Calculated properties

Calculations on an O atom (in Cl3MoO; bonded to Mo) of the adsorbed product of the step O-H* + MoOCl4 → O-MoOCl3* + HCl on hydroxylated monoclinic HfO2(-111) surface (2.3 terminal OH/nm², 2.3 bridging OH/nm²) (0.76 nm⁻² coverage) with r2SCAN+rVV10 (remark: the product may have lower forms) yield a r(O-Mo) of 1.67 Å and a perpendicular height above the outermost heavy atom of the adsorbate-free substrate of 2.8 Å.

Calculations on an O atom (bonded to Mo, and to Zn of the surface) of intact adsorbed MoO2Cl2 on amorphous InGaZnO4 with 6.9 OH per nm² (coverage 0.86 per nm²) with r2SCAN+rVV10 (remark: one small patch, and a learned potential made the glass; the surface is metastable, as it has a lower form; partly dissociated, with a bond stretched by over 18%; at best metastable, as a reacted form is lower; a bond of the surface opens) yield a r(O-Mo) of 1.71 Å, an adsorbate–surface O–Zn bond length of 2.19 Å and a perpendicular height above the outermost heavy atom of the adsorbate-free substrate of 0.0 Å.

With r2SCAN+rVV10, we obtain for an O atom (in Cl2HMoO2; bonded to Mo; accepting an H bond from O) of reacted MoO2Cl2 (split into Cl2MoO (on Ge and H) and O (on Ge and Si)) on Si0.5Ge0.5(100), with OH on each dimer's Si and H on its Ge, on alternate sides of the row (coverage 0.82 per nm²) (remark: one random arrangement of the alloy; other products may be lower) a r(O-Mo) of 1.66 Å, a hydrogen-bond distance to the H of the donor O–H group of 2.17 Å and a perpendicular height above the outermost heavy atom of the adsorbate-free substrate of 1.2 Å.

Calculations on an O atom (in ClMoO2; bonded to Mo; one of 2 alike) of the adsorbed product of the step Si-H* + MoO2Cl2 → Si-MoO2Cl* + HCl on Si(110) slab with every first-layer Si singly terminated by H (0.80 nm⁻² coverage) with r2SCAN+rVV10 (remark: the product may have lower forms) yield a r(O-Mo) of 1.68 Å and a perpendicular height above the outermost heavy atom of the adsorbate-free substrate of 2.9 Å.

With r2SCAN+rVV10, we obtain for an O atom (in Cl3MoO; bonded to Mo) of the adsorbed product of the step MoOCl4 → MoOCl3* + Cl* on uncovered (111) face of copper (1.14 nm⁻² coverage) (remark: may be in another magnetic state; the product may have lower forms) a r(O-Mo) of 1.66 Å and a perpendicular height above the outermost heavy atom of the adsorbate-free substrate of 3.2 Å.